transition-state theory on optB88-vdW//r2SCAN+rVV10 run on a-SiO2 slab with 4.1 surface OH per nm², hexafluoroacetylacetone (enol) adsorbed, A = 1.45 nm² per cell (remark: not checked against measurements; one patch of a glass that a learned potential made; the slab has a lower form) finished: Arrhenius activation energy of molecular desorption (250 °C) = 0.96 eV, log10 of the rate constant of molecular desorption in s⁻¹ (150 °C) = 6.8, log10 of the rate constant of molecular desorption in s⁻¹ (250 °C) = 9.0, log10 of the rate constant of molecular desorption in s⁻¹ (350 °C) = 10.5, log10 of the rate constant of molecular desorption in s⁻¹ (450 °C) = 11.5